## Ge(TeO3)2 [P21/c], T = 600 K
r2SCAN results
κ_lat (a axis): 5.2 W/mK
κ_lat (b axis): 2.2 W/mK
LTC along the c-axis: 3.5 W/mK